orthorhombic dicalcium silicide (Pnma), +5.4% shear deformation between [100] and [010] by r2SCAN → lowest optical phonon frequency at Γ (imaginary shown as negative) 91.32 1/cm
Hg2SSe (P3m1) by WC → lowest optical phonon frequency at Γ (imaginary shown as negative) 21.57 1/cm